First-principles data

Ba$_3$AsI$_3$ in P2$_1$/m by DFT-r2SCAN => net moment 0.00 μB per atom
inverse perovskite Sm$_3$InN by DFT-PBE (remark: 4f moments left out) => net moment 0.00 μB per atom
Sr$_3$N$_2$ (tristrontium dinitride) in P$\bar{3}$m1 by DFT-r2SCAN => net moment 0.00 μB per atom
KBeAs in P4/nmm by DFT-r2SCAN => net moment 0.00 μB per atom